Simulation summary

Crystal, Space group, Case, Theory, Formation enthalpy [eV/atom], experiment
Cu2LiO3, I-4m2, -, DFT (r2SCAN), -1.04, -
HgLiNaGeSe4, I-4, -, r2SCAN+rVV10, -0.73, -
ZnBeNi2, P4/mmm, -, DFT (r2SCAN), -0.34, -
MnMg4O5, I4/m, -, r2SCAN+U, -2.81, -
GaLiGeSi4As2, R3m, -, r2SCAN+rVV10, -0.19, -
VGaO4, P-1, -, r2SCAN+U, -2.27, -
Zn7CoTe8, F-43m, -, r2SCAN+rVV10, -0.46, -
Tb4FeCr3O12, P2/m, -, r2SCAN+rVV10, -3.12, -
GaGeO2N, C2/m, -, DFT (r2SCAN), -1.30, -
VO(PO4), Imm2, -, DFT (r2SCAN), -2.42, VO(PO4) (phase not stated): formation enthalpy = -1658.5 kJ/mol (298 K)
Mg6Ti3O5N4, P-3m1, -, DFT (r2SCAN), -2.43, -
Tc4Nb4H, P4/mmm, -, DFT (r2SCAN), -0.32, -
Hf5N4, P-3m1, -, DFT (r2SCAN), -1.73, -
GeN, Cmc21, -, DFT (r2SCAN), -0.05, -
Ti4Be3N6, R3m, -, DFT (r2SCAN), -1.61, -
PtSb2Se5, R-3m, -, HSEsol, -0.31, -
Ti3Ge, I-4, -, DFT (r2SCAN), -0.49, -
FeZnO2, P-4m2, -, r2SCAN+U, -1.53, -
GaAl3N4, R3m, -, hybrid DFT (HSE06), -1.25, -
GaZnGeN3, P2, spin polarisation off, hybrid DFT (HSE06), -0.29, -
VCuNa2O4, Pmn21, -, hybrid DFT (HSE06), -1.90, -
MoCr2C, Cmcm, -, DFT (r2SCAN), 0.08, -
ScAsS, P3m1, -, DFT (r2SCAN), -1.47, -
Zr2ScN3, P-3m1, -, DFT (PBEsol), -2.01, -
Re8BC, P-6m2, -, DFT (r2SCAN), -0.08, -
CdAgPd2, I4/mmm, -, DFT (r2SCAN), -0.30, -
ordered InTe0.5S2.5, Pnma, -, r2SCAN+rVV10, -0.40, -
TaTiBaTlO6, R3m, -, r2SCANh, -2.90, -
AlMoB4, P6/mmm, -, DFT (r2SCAN), -0.17, -
Ta3ScS6, R32, -, hybrid DFT (HSE06), -1.48, -
Zn2GeO4, P4122, -, hybrid DFT (HSE06), -1.65, -
ZrSe, P63/mmc, -, DFT (r2SCAN), -1.30, -